First-principles data

- Ge(110), with one H on each top Ge atom, etch step (*Ge)(*GeH)2GeH + NF2(g) → (*Ge)(*GeH)2Ge• + NHF2(g) (NF2• taking H), 1.36 nm² cell: rev-vdW-DF2//r²SCAN+rVV10 (remark: not checked against measurements) binding energy of the reactant to the surface (negative if bound) -0.12 eV, overall reaction energy (isolated reactants to isolated products) -0.27 eV, reaction energy before product desorption (relative to isolated reactants) -0.51 eV, E_des of the gaseous product 0.23 eV
- a shorted capacitor of wurtzite Al0.67Sc0.33N (0001) between Ti-ended TiN(111) electrodes, 8 cation planes thick, ordered alloy with zigzag chains of the rarer cation, rock-salt TiN strained to fit the film, abrupt single-domain model, with 1/3 H added for each outermost cation at its top interface, polarized away from the top interface: TASK on r²SCAN+rVV10 geometries (remark: not checked against measurements; the electrode is strained by up to 5.6%) change in the top electron barrier on going from the stoichiometric to the off-stoichiometric interface 0.02 eV
- OH-terminated m-HfO2(001) (7.6 bridging OH nm⁻²), Mo atom (bonded to 6 F, and to O of the surface) of intact adsorbed MoF6, surface concentration Γ = 0.95 nm⁻²: r²SCAN ΔSCF on r²SCAN+rVV10 geometries (remark: its lab check passed, but had no case like this; its calibration, in a metal, may not carry over; at best metastable, as a reacted form is lower; less sure, as electrons probably drifted into a level that the hole pulls down; functionals disagree widely; less sure for a transition metal in a compound) EB(Mo 3d5/2) (adsorbate-free surface E_vac = 0, calibrated to one experimental line) 239.87 eV
- H-terminated Si(100)-(2×1) (one H per dimer atom), band of the C-C stretch of CH bonded to two C and Ru (the lower in wavenumber of 2 such; one mode per cell) at the reacting site after the step Si-H* + RuCp2 → Si-Ru(C5H5)* + CpH, cell area 1.2 nm²: r²SCAN+rVV10 (remark: the product may have lower forms) harmonic frequency ω 1120 cm-1, harmonic freq. (deuterated, H → D) 1063 cm-1
- amorphous ZrF4, reaction Zr* + 4 F* + 4 H2(g) → Zr vacancy + ZrH4(g) + 4 HF(g) at a top Zr atom (originally bonded to 6 F), 1.39 nm² cell: r²SCAN+rVV10 (remark: this method missed its lab check on which materials etch; one site of one small amorphous model) overall ΔE per removed atom 12.66 eV
- (V_O + N) near the interface of amorphous SiO2 with overlying monoclinic HfO2(001), 5.9 Å from interface 1 in m-HfO2: HSE06 hybrid DFT (remark: one site in one model) total spin moment in charge state +2 1 μ_B, closest-neighbor bond length of the N atom, to O, charge state +2 1.370 Å, Q(N) from IAO analysis, charge state +2 -0.32 e, Hirshfeld spin on the main spin-bearing atom, N, q = +2 0.61 μ_B
- reaction 1/2 [ScI3]2(g) + 7/2 Si2Cl6(g) → ScSi(s) + 3 SiCl4(g) + 3 SiCl3I(g): ωB97M-V with measured sublimation enthalpies and rev-vdW-DF2's formation energy of the solid (remark: this method missed its lab check) reaction enthalpy at 298 K 0.51 eV
- amorphous indium zinc oxide with an atomic In:Zn ratio of 1:5, O atom (bonded to 4 Zn; 4.00 Å from the defect) at interstitial H (charge -1; as H on metal; nearest metals Zn at 1.7 Å, Zn at 1.7 Å, Zn at 1.9 Å, Zn at 3.1 Å and Zn at 3.2 Å): HSE06 on r²SCAN geometries (remark: such values missed their lab check; a learned potential made the glass; usually not the lowest form at this charge) ¹⁷O quadrupole coupling constant (C_Q) 1.23 MHz
- BN [F-43m], Li on B's site: r2SCAN meta-GGA nearest-neighbour Li–N distance, charge state +1 1.77 Å, off-center displacement of Li (charge state +1) 0.06 Å, nearest-neighbour Li–N distance, charge state -1 1.71 Å, off-center displacement of Li (charge state -1) 0.04 Å
- amorphous In-Ga-Zn-O (In:Ga:Zn = 3:2:1), In atom (bonded to 5 O; 3.85 Å from the defect) at an O vacancy holding one H (charge +1; as H on metal; the missing O was bonded to 1 In and 2 Ga; nearest metals Ga at 1.7 Å, Ga at 2.1 Å, In at 2.5 Å, Ga at 3.0 Å and Zn at 3.6 Å): LAK on r²SCAN geometries (remark: such values missed their lab check, which had only other elements; a learned potential made the glass) ¹¹⁵In NQCC (C_Q) 204 MHz
- monolayer GaSe-type AlSe on a polar monolayer of CuInP2Se6, √3×√3 on 1×1 cells, rotated by 30°, the polar layer strained to fit, as the polar layer's dipole switches from away from GaSe-type AlSe to toward it: optB86b-vdW (remark: not checked against measurements) change in the vacuum electrostatic potential offset V_top − V_bottom 0.575 V, change in the mean electrostatic potential at GaSe-type AlSe's atoms relative to the polar layer's 0.262 V
- α-quartz GeO2 [P3121], vacancy of Ge, net spin 0 μB at charge 0 and 1 μB at charge -1, in a metastable form at charge -1: HSE06 hybrid DFT (remark: one charge is never the lowest (negative U)) (-/0) CTL above the VBM 5.11 eV, (-/0) CTL below the CBM 0.48 eV
- WO2F2 adsorbed on Si-terminated tetragonal WSi2(112) precovered with 4.8 O per nm², 1.24 nm² cell: optB88-vdW//rev-vdW-DF2 (remark: the same calculation in rev-vdW-DF2 missed its lab check on clean surfaces; the surface itself rearranges) E_ads (negative if bound) -3.42 eV, adsorption energy penalty vs. the clean surface (positive = weaker binding) -0.36 eV
- [V(C5H7O2)(H2O)4]²⁺ in aqueous solution, octahedral, triplet, ligand bound by 2 carbonyl O; ligand, in any protonation state: acetylacetonate: ωB97M-V/SMD//B3LYP-D4 with no outer waters ε_HOMO -9.481 eV, LUMO eigenvalue (state may have diffuse character) -0.734 eV, implicit solvation energy -834.4 kJ mol⁻¹, dipole moment relative to the centre of mass 6.62 D
- a single Mo adatom on Al(111) with Ru in a quarter of its top layer: GGA-PBEsol (remark: not checked against measurements; a lower route may have been missed; a lower site may have been missed; the adatom is metastable, as it's lower once it enters or rearranges the surface; the adatom is partly embedded, or the surface buckles under it; functionals disagree on its spin; the added element's arrangement is assumed) adatom migration barrier for hopping in the most favorable direction 2.651 eV, surface exchange barrier 0.181 eV
- rhombohedral LAO, Zr at the La position (Zr_La): DD-RSH-CAM nearest-neighbour Zr–O distance, charge state +1 2.22 Å, off-center displacement of Zr (charge state +1) 0.33 Å, nearest-neighbour Zr–O distance, charge state 0 2.24 Å, off-center displacement of Zr (charge state 0) 0.65 Å, nearest-neighbour Zr–O distance, charge state -1 2.23 Å, off-center displacement of Zr (charge state -1) 0.69 Å